Computed values

pristine Mo(110) surface, reaction HfCl4 → HfCl3* + Cl* (dissociative adsorption), surface cell area 1.12 nm² by transition-state theory on r²SCAN+rVV10 (remark: this method missed its lab check on barriers) → log10 of the rate constant of crossing the barrier in s⁻¹ (from the adsorbed state, 100 °C) 11.6, log10 of the rate constant of crossing the barrier in s⁻¹ (from the adsorbed state, 200 °C) 11.8, log10 of the rate constant of crossing the barrier in s⁻¹ (from the adsorbed state, 300 °C) 11.8, log10 of the rate constant of crossing the barrier in s⁻¹ (from the adsorbed state, 400 °C) 11.9
ligand-exchange equilibrium [Cu(H2O)6]²⁺ + C5H5N ⇌ [Cu(C5H5N)(H2O)4]²⁺ + 2 H2O in water, ligand, in any protonation state: pyridine by PBE0-D3(BJ)/SMD//B3LYP-D4 with 12 explicit outer waters (remark: the same calculation in ωB97M-V/SMD missed its lab check; the method's mean absolute error on like measurements is 2.2 log units) → log10 of the binding constant at 25 °C 7.5
Ge-doped polar orthorhombic (Pca2_1) ZrO2 with Ge on 6.25% of the cation sites and uncompensated vacancies on 3.12% of the O sites, fully relaxed, one Zr30Ge2O62 special quasirandom structure (SQS), single-domain, x_1 along the long axis and x_3 along P, with P referenced to fluorite by DFT-LDA (remark: not checked against measurements) → piezoelectric constant e31 -2.43 C/m², piezoelectric constant e32 -2.68 C/m², piezoelectric constant e15 -0.84 C/m², piezoelectric constant e24 0.65 C/m²
I in place of one Al atom 2.4 Å below the Al(111) surface, I relaxes off the site by rev-vdW-DF2 (remark: in this small cell a structure with slid planes lies lower) → height of I above the clean surface's top atoms -1.37 Å, displacement of I from the lattice site 1.02 Å, distance from I to the nearest Al 2.87 Å, Bader charge of I -0.94 e, largest displacement of a host atom 0.92 Å
gas-phase dissociation NEtMe → CH3NCHCH3 + H, parent molecule: ethylmethylaminyl radical by ωB97M-V//ωB97X-D3(BJ) (remark: not checked against measurements) → bond dissociation energy at 0 K 1.26 eV
reaction Ru(Me-amd)2(CO)2(g) + 6 Al(C2H5)3(g) → RuAl6(s) + 2 CH3CHNCH3(g) + 13 C2H4(g) + 6 C2H6(g) + 2 CO(g) + 2 NH3(g), Me-amd: N,N'-dimethylacetamidinate by RPBE//rev-vdW-DF2 (remark: this method missed its lab check, putting depositions too far uphill) → electronic reaction energy 2.30 eV, reaction free energy with each gas at 1 bar (200 °C) -9.89 eV, reaction free energy with each gas at 1 bar (300 °C) -12.23 eV, reaction free energy with each gas at 1 bar (400 °C) -14.52 eV
O vacancy with added NH near the interface of HfO2/SiO2 on Si0.75Ge0.25(001) strained to Si, in a-SiO2, 0.1 Å from Si0.75Ge0.25/SiO2 interface 1 at the top Si0.75Ge0.25(001) surface by HISS (remark: one site in one model; shallow levels aren't counted) → stable charge across the gap of Si0.75Ge0.25 0.00 e
amorphous In-Zn oxide (In:Zn = 1:1), In atom (neighbours O at 2.10, 2.11, 2.12, 2.13 and 2.16 Å; H at 2.09 Å; nearest metal Zn at 3.10 Å; 2.09 Å from the defect) at interstitial H (charge 0; as H on metal; nearest metals Zn at 1.7 Å, In at 2.1 Å, Zn at 2.4 Å, Zn at 2.9 Å and In at 3.0 Å) by HSE06 on r²SCAN geometries (remark: a learned potential made the glass; the structure isn't a minimum in HSE06; this form is never the stable one in HSE06) → net s spin on the atom (in its PAW sphere) -0.009 electrons, net p spin on the atom (in its PAW sphere) 0.000 electrons, net d spin on the atom (in its PAW sphere) 0.016 electrons
the reaction CH2C* → CHC* + H* on Ir(111) precovered with 3.9 I per nm², 1.03 nm² cell by RPBE//rev-vdW-DF2 (remark: not checked against measurements) → reaction energy (each species adsorbed separately) 1.01 eV
reaction Co(Me-amd)2* → Co(CH3NC(CH3)NCH2)(Me-amd)* + H* on Co/Si-terminated CoSi(100), Me-amd: N,N'-dimethylacetamidinate by rev-vdW-DF2 (remark: this method missed its lab check; the barrier may be too low, as DFT didn't follow the whole path) → activation barrier from the adsorbed reactant 0.71 eV, energy of the transition state relative to the gas-phase reactant -4.14 eV
gas-phase reaction Ti(SMe)4 → Ti(SMe)3 + SMe by PBE0-D3(BJ) (remark: not checked against measurements) → bond dissociation enthalpy at 298 K 282.7 kJ/mol, reaction entropy at 298 K and 1 bar 160 J/(mol K)
methylated a-SiO2 representing SiOCH, with surface densities of 2.8 nm⁻² for Si-CH3 and 1.4 nm⁻² for OH, reaction C-H* + RuO4 → C-(RuO4·H)* at a full inhibitor layer of (dimethylamino)trimethylsilane (bound by SiMe3(NMe2) + H* → SiC3H9* + C2H7N; 0.7 per nm²), in-plane cell area 1.45 nm², pressure of the gas 10 Pa by transition-state theory on rev-vdW-DF2//r²SCAN+rVV10 (remark: not checked against measurements; one patch of a glass that a learned potential made; the slab may have a lower form; with estimated vibrations) → Arrhenius activation energy of the reaction from the adsorbed state (250 °C) 1.19 eV, log10 of the rate constant of the reaction from the adsorbed state in s⁻¹ (250 °C) 0.3, log10 of the reverse rate constant in s⁻¹ (250 °C) 1.0, log10 of the forward rate per site in s⁻¹, ignoring the reverse reaction (250 °C) -7.4
L12 ScPt3 (Pm-3m), r2SCAN structure by PBEsol + Boltzmann transport with a constant relaxation time (remark: the same calculation in r2SCAN missed its lab check on Hall coefficients for a constant mean free path) → ordinary weak-field Hall coefficient at 295 K (negative if electron-like) 2.00 ×10⁻¹⁰ m³/C
Si vacancy with added 4 H near the interface of SiO2 on the polar faces of 4H-SiC, at a depth of 3.2 Å in 4H-SiC, measured from interface 1 between its Si face (0001) and SiO2 by HISS (remark: one site in one model; the defect moves or rebonds away from this site; not checked against measurements) → passivation reaction energy (negative if exothermic) exchanging atoms with H2 molecules (Fermi level at mid-gap of 4H-SiC) -7.11 eV
β-Si3N4(0001) with 6.0 NH2/nm² and 6.0 NH/nm², band of the symmetric N-H stretch of weakly hydrogen-bonded NH2 bonded to Si (one mode per cell) at the reacting site after the step N-MoCl4* + NH3 → N-MoCl3(NH2)* + HCl (earlier: MoCl5 binds at N-H and loses Cl as HCl; one surface proton had also moved), 1.5 nm² supercell by GGA-PBEsol (remark: such values missed their lab check in r2SCAN+rVV10; the product may have lower forms) → harmonic wavenumber 3356 cm-1
isolated O⁰–As⁰ atom pair, lowest state found, referenced to the free atoms by scalar-relativistic MP2 (remark: not checked against measurements) → interaction energy (0.15 Å apart) 8898.1 eV, interaction energy (0.2 Å apart) 5085.9 eV, interaction energy (0.25 Å apart) 3240.3 eV, interaction energy (0.3 Å apart) 2183.1 eV, interaction energy (0.35 Å apart) 1479.1 eV, interaction energy (0.4 Å apart) 1027.2 eV
Ir(O)H2⁻ + O dissociation channel of electron attachment to an isolated IrO2H2 molecule by r²SCAN-D4//ωB97X-D3(BJ) (remark: not checked against measurements) → thermochemical threshold energy at 0 K 3.18 eV
wurtzite AlN (P63mc), interstitial N, charge -2, spin 1/2, about Cs symmetry, nucleus: N with 4 Al at 1.82 to 1.97 Å, 2.46 Å from the atom with the most spin by HSE (remark: this charge is never the stable one) → net p spin on the atom (in its PAW sphere) 0.037 electrons
gas-phase dissociation La(iPr-fmd)2⁺ → La(iPr-fmd) + iPr-fmd⁺ (rearranged), iPr-fmd: N,N'-diisopropylformamidinato by ωB97M-V//ωB97X-D3(BJ) (remark: not checked against measurements; a ground state's spin is unsure) → dissociation energy at 0 K 6.37 eV
wurtzite ZnO (P63mc), Be on Zn's site by DD-RSH-CAM → distance from the Be atom to its nearest neighbour, O (charge +2) 1.58 Å, displacement of the Be atom from the lattice site (charge +2) 0.31 Å, distance from the Be atom to its nearest neighbour, O (charge 0) 1.70 Å, displacement of the Be atom from the lattice site (charge 0) 0.02 Å
the gas-phase silylation Zn(C2H5)2 + SiH4 → Zn(C2H5)(SiH3) + C2H6 by ωB97X-D3(BJ) → activation entropy at 298 K and 1 bar (from separated reactants, singlet path) -125.6 J/(mol K), zero-point contribution to the activation enthalpy (from separated reactants, singlet path) -2.0 kJ/mol
SiN(CH3)2* dissociation to N(CH3)2* + Si* at the Si-terminated CoSi2(111) surface by harmonic transition-state theory on optB88-vdW//rev-vdW-DF2 (remark: the same calculation in rev-vdW-DF2 missed its lab check on barriers; the saddle has no imaginary mode on a rigid slab) → log10 of the forward rate constant in s⁻¹ (200 °C) 8.6, log10 of the forward rate constant in s⁻¹ (300 °C) 9.3, log10 of the forward rate constant in s⁻¹ (400 °C) 9.8, log10 of the backward rate constant in s⁻¹ (300 °C, per site at unit coverages) 10.8
gaseous ZrCl4(PMe3)⁺, doublet, cation of: tetrachloro(trimethylphosphine)zirconium by ωB97X-D3(BJ) → Hirshfeld charge on the Zr atom 0.62 e, least positive Hirshfeld charge on one Cl atom -0.12 e, most positive Hirshfeld charge on one Cl atom -0.09 e, Hirshfeld charge on the trimethylphosphine ligand 0.84 e, Hirshfeld spin population on the Zr atom 0.03, lowest Hirshfeld spin population on one Cl atom 0.00
isolated Al⁰–Ni⁰ atom pair, lowest state found, referenced to the free atoms by scalar-relativistic LDA (remark: not checked against measurements) → interaction energy (0.2 Å apart) 6952.4 eV, interaction energy (0.25 Å apart) 4429.7 eV, interaction energy (0.3 Å apart) 2892.5 eV, interaction energy (0.35 Å apart) 1949.2 eV, interaction energy (0.4 Å apart) 1358.6 eV, interaction energy (0.45 Å apart) 972.5 eV
h-boron nitride (P63/mmc), Nb at the B position, Δμi = 0 for all elements, relative to the elemental phases by HSE (remark: a hybrid suits this metal reservoir poorly; not checked against measurements) → formation energy with Fermi level at valence band top (charge -2) 15.39 eV
zinc-blende SiC (3C, F-43m) with 6.25% N substitution on the Si sublattice (3.0×10²¹ dopants/cm³), periodic array of neutral dopants, at the undoped r2SCAN lattice, a competing form, site symmetry -43m by r²SCAN (remark: not checked against measurements) → energy relative to the preferred form with site symmetry 3m 0.39 eV, mean nearest-neighbor distance of N 1.771 Å, displacement of N from the lattice site 0.00 Å
amorphous Hf0.5Zr0.5O2 on an amorphous SiO2 substrate, O atom (bonded to 2 Si at 1.63 Å with an angle of 130°; 0.1 Å into the amorphous Hf0.5Zr0.5O2 from the interface) in a stack by r²SCAN ΔSCF on HSE06 geometries (remark: atoms' shifts narrowly missed their lab check; one small model of the interface) → core-level O 1s binding-energy shift (relative to the mean line inside the amorphous Hf0.5Zr0.5O2) 1.65 eV
HBr adsorbed on GaN(0001), with OH on three in four of the top Ga atoms and H2O on the rest, coverage 0.95 per nm², reacted: split into Br (unbound) and H (on O), 1 Br-H bond opened by ωB97M-V//r²SCAN+rVV10 (remark: not checked against measurements; the slab has an unscreened polarization field; the surface is metastable, as it has a lower form; other products may be lower) → reactive adsorption energy from the gas (negative if exothermic) -0.89 eV
rhombohedral Al5Mo (R-3c), Al vacancy defect by r²SCAN (remark: this method missed its lab check on diffusion in compounds) → effective formation energy (stoichiometric crystal at 300 °C) 0.93 eV
gas-phase proton-transfer reaction BCl3 + CH3CH(CH3)OH → BCl2OCH(CH3)2 + HCl by transition-state theory with Eckart tunneling on ωB97M-V//ωB97X-D3(BJ) (remark: this method missed its lab check on rates) → log10 of the rate constant in cm³ molecule⁻¹ s⁻¹ (100 °C, high-pressure limit) -16.9, log10 of the rate constant in cm³ molecule⁻¹ s⁻¹ (200 °C, high-pressure limit) -16.5, log10 of the rate constant in cm³ molecule⁻¹ s⁻¹ (300 °C, high-pressure limit) -16.2, log10 of the rate constant in cm³ molecule⁻¹ s⁻¹ (400 °C, high-pressure limit) -15.9
Pca2₁ Hf0.5Zr0.5O2 with 6.25% Gd on cation sites, compensated by vacancies on 1.56% of O sites, (111) layer strained biaxially by +2%, random alloy modelled by a single Hf15Zr15Gd2O63 SQS, no domain walls, long axis as 1 and polarization direction as 3, fluorite taken as the nonpolar reference by r²SCAN (remark: not checked against measurements) → elastic constant C11 261 GPa, elastic constant C22 356 GPa, elastic constant C33 359 GPa, elastic constant C23 106 GPa, elastic constant C13 68 GPa, elastic constant C12 90 GPa
monoclinic IGZO (InGaZnO4) (P2/m), N at the O position next to Sn at the Ga position, Ga and Zn ordered in rows, charge +1, spin 1/2, on the O site with 2 Ga and 2 Zn at a mean 2.03 Å, about C1 symmetry, nucleus: Zn with 3 O at 1.95 to 1.99 Å and 1 N at 1.98 Å, 1.98 Å from the atom with the most spin by HSE (remark: the isotropic part lacks core polarization) → isotropic ⁶⁷Zn hyperfine coupling a -19.4 MHz, axial ⁶⁷Zn hyperfine coupling b (A∥ = a + 2b) -1.38 MHz